Calculated properties

Rb2SrSn2S4 (space group C2/m) by HSE06 -> shortest distance from S to its first shell of neighbours 2.496 Å, longest distance from S to its first shell of neighbours 3.292 Å
trigonal B6BiP3Sb2 (space group P3m1) by MACE-MPA-0 (machine-learned potential) -> formation energy 0.2 eV per atom
FeNb2O6 (space group P42/mnm) by r2SCAN -> formation energy -2.6 eV per atom
trigonal Ni2Si6Ti (space group P-3m1), (0001)-plane biaxial strain: -2% by TASK -> density of states within about 0.2 eV of the Fermi level 0.294 states/eV per atom